4H-SiC (P63mc) with Al on 6.25% of the C sites (3.0×10²¹ cm⁻³), periodic array of neutral dopants, site beside 4 Si (hexagonal), at the undoped r2SCAN lattice, site symmetry 3m, no spin-orbit coupling / r2SCAN meta-GGA (remark: not checked against measurements; another form is close in energy, and other methods may prefer it) / calculated mean energy of the second-lowest majority-spin impurity band in the gap (above the valence band edge): 1.42 eV / calculated bottom of the second-lowest majority-spin impurity band in the gap (above the valence band edge): 0.98 eV / calculated top of the second-lowest majority-spin impurity band in the gap (above the valence band edge): 2.66 eV / filling of the second-lowest majority-spin impurity band in the gap: 97 % / share on Al of the second-lowest majority-spin impurity band in the gap: 22 % / proportion of the second-lowest in-gap impurity band localised on the neighbours of Al (majority spin): 33 %